First-principles data

formula; space group; system; functional; D(E) averaged from about 0.2 eV below to about 0.2 eV above E_F [states/eV per atom]; ⟨σ_∥⟩ (tension positive) [GPa]
Mg2AgZn2Hg; C2/m; +1.5% biaxial strain in the (001) plane; BEEF-vdW; 0.306; 1.652